Formula & Case & Method & Remark & Result \\
\hline
gaseous NiCl2(OH2) & name: aquadichloronickel & ωB97M-V//ωB97X-D3(BJ) & spin-contaminated & energy change of the cation on relaxation from the neutral geometry -0.48 eV \\
gaseous ZnFCl & name: chlorofluorozinc & ωB97M-V//ωB97X-D3(BJ) & - & energy change of the cation on relaxation from the neutral geometry -0.14 eV; E(anion, optimized) − E(anion, neutral geometry) -0.79 eV \\
gaseous BeF2 & name: beryllium difluoride & ωB97M-V//ωB97X-D3(BJ) & - & energy change of the cation on relaxation from the neutral geometry -0.28 eV \\
gaseous Ti(OEt)2 & name: diethoxotitanium & ωB97M-V//ωB97X-D3(BJ) & - & energy change of the cation on relaxation from the neutral geometry -0.24 eV; E(anion, optimized) − E(anion, neutral geometry) -0.04 eV \\
gaseous SnMe3(vinyl) & name: trimethyl(vinyl)tin & ωB97M-V//ωB97X-D3(BJ) & - & energy change of the cation on relaxation from the neutral geometry -0.82 eV \\
gaseous InMe(nBu) & name: butyl(methyl)indium & ωB97M-V//ωB97X-D3(BJ) & - & energy change of the cation on relaxation from the neutral geometry -1.10 eV; E(anion, optimized) − E(anion, neutral geometry) -0.41 eV \\
gaseous Ba(OH) & name: hydroxobarium & ωB97M-V//ωB97X-D3(BJ) & - & energy change of the cation on relaxation from the neutral geometry -0.04 eV; E(anion, optimized) − E(anion, neutral geometry) -0.02 eV \\
gaseous Rh(MeCp)2 & name: bis(methylcyclopentadienyl)rhodium & ωB97M-V//ωB97X-D3(BJ) & - & energy change of the cation on relaxation from the neutral geometry -0.35 eV \\